1. delafossite RhPdO₂: AM05 N(E) within ~0.2 eV of EF 0.169 states/eV per atom, mean Fermi velocity ⟨vF⟩ 5.186 10⁵ m/s
2. Ni5Al4Si (space group P4/mmm): PBEsol N(E) within ~0.2 eV of EF 0.383 states/eV per atom
3. Ta₄W (space group R3̄m), uniaxially strained by -4.5% along [112̄0], zero transverse strain: HSE06 N(E) within ~0.2 eV of EF 0.804 states/eV per atom, elastic strain energy 40.02 meV/atom, applied uniaxial stress (σ > 0 for tension) -16.86 GPa
4. HfV₂Si₆ (space group C222): r2SCAN+SOC N(E) within ~0.2 eV of EF 0.282 states/eV per atom
5. Ti2CSb (space group R-3m): WC N(E) within ~0.2 eV of EF 0.850 states/eV per atom, mean Fermi velocity ⟨vF⟩ 3.792 10⁵ m/s
6. WMoPtAl (space group F4̄3m): LDA N(E) within ~0.2 eV of EF 0.765 states/eV per atom, mean Fermi velocity ⟨vF⟩ 3.347 10⁵ m/s
7. Fe₂CuAl₃ (space group P4/mmm), uniaxial strain ε = -1.5% along [110]: TM N(E) within ~0.2 eV of EF 0.764 states/eV per atom, spin polarization P close to the Fermi level -19.20 %, maximum atom-resolved spin moment 0.123 Bohr magnetons
8. ScRhNiGa (space group F4̄3m): PBEsol N(E) within ~0.2 eV of EF 0.738 states/eV per atom, mean Fermi velocity ⟨vF⟩ 3.870 10⁵ m/s, Drude plasma energy ħω_p averaged over directions 5.248 eV, orientation-averaged ρλ product 8.821 10⁻¹⁶ Ω m²
9. VMo₂N₃ (space group R32): WC N(E) within ~0.2 eV of EF 0.505 states/eV per atom
10. PtBiTe (space group Pmn21), +1.6% uniaxial strain along [001]: LDA N(E) within ~0.2 eV of EF 0.533 states/eV per atom
11. TaWTiRu (space group F4̄3m): LDA N(E) within ~0.2 eV of EF 0.525 states/eV per atom, mean Fermi velocity ⟨vF⟩ 4.882 10⁵ m/s, Voigt–Reuss–Hill shear modulus 89.38 GPa, aggregate Young's modulus Y (VRH) 240.6 GPa, C11 413.5 GPa, C12 184.2 GPa
12. MoAl (space group Pmma): HISS N(E) within ~0.2 eV of EF 0.476 states/eV per atom, mean Fermi velocity ⟨vF⟩ 5.359 10⁵ m/s
13. Sn₃Ge₂C (space group I4̄m2): r²SCAN N(E) within ~0.2 eV of EF 0.101 states/eV per atom
14. φ-AgIn₂, biaxial ε∥ = -1%, (001) plane: TASK N(E) within ~0.2 eV of EF 0.341 states/eV per atom
15. LuAg₂In (space group Fm3̄m), lattice fixed to that of ScAg₂In: WC N(E) within ~0.2 eV of EF 0.331 states/eV per atom, mean Fermi velocity ⟨vF⟩ 7.734 10⁵ m/s
16. Au₅InAl₄ (space group P4/mmm): optB86b-vdW N(E) within ~0.2 eV of EF 0.335 states/eV per atom